First-principles data

Crystal, Space group, System, Functional, Remark, Result
orthorhombic Si₂C₃, Imma, -, r2SCAN+D4, "doubtful: the k-mesh, or the interpolation on it, may be too coarse", density of states N(E) averaged over approximately E_F ± 0.2 eV 0.215 states/eV per atom
Ag5Ge2, R-3m, +1% biaxial strain in the (10-10) plane, RPBE, -, density of states N(E) averaged over approximately E_F ± 0.2 eV 0.316 states/eV per atom
tetragonal NiAg₂Cu₄, I4mm, -, revTPSS, -, density of states N(E) averaged over approximately E_F ± 0.2 eV 0.355 states/eV per atom
AlCu, R-3m, +1.5% uniaxial strain along [0001], TPSS, -, density of states N(E) averaged over approximately E_F ± 0.2 eV 0.323 states/eV per atom; mean Fermi speed 9.359 10⁵ m/s
hexagonal TaWSe₄, P6̄m2, under biaxial strain of +1.5% in the (0001) plane, DFT-LDA, -, density of states N(E) averaged over approximately E_F ± 0.2 eV 0.430 states/eV per atom
tetragonal La₂RuCuSb₄, P4̄m2, -, GGA-PBE, -, density of states N(E) averaged over approximately E_F ± 0.2 eV 0.735 states/eV per atom; degree of spin polarisation around E_F 1.37 %; largest atomic spin magnetic moment 0.222 μ_B
NbSeTe, P-6m2, -, r²SCAN, -, density of states N(E) averaged over approximately E_F ± 0.2 eV 1.024 states/eV per atom
SbAlPAs, R3m, -, GGA-PBE, -, density of states N(E) averaged over approximately E_F ± 0.2 eV 0.346 states/eV per atom
Sn7C, P-43m, -, GGA-PBEsol, -, density of states N(E) averaged over approximately E_F ± 0.2 eV 0.343 states/eV per atom
cubic Mg₂Ni, Fm3̄m, -, LAK, -, density of states N(E) averaged over approximately E_F ± 0.2 eV 0.366 states/eV per atom; mean Fermi speed 8.018 10⁵ m/s
MnFeCo6, P4/mmm, -2.4% uniaxial strain along [110], r²SCAN, -, density of states N(E) averaged over approximately E_F ± 0.2 eV 0.724 states/eV per atom; degree of spin polarisation around E_F -28.10 %; largest atomic spin magnetic moment 2.838 μ_B
rhombohedral AgAl, R3̄m, under biaxial strain of +2.4% in the (0001) plane, GGA-PBE, -, density of states N(E) averaged over approximately E_F ± 0.2 eV 0.358 states/eV per atom; mean Fermi speed 10.15 10⁵ m/s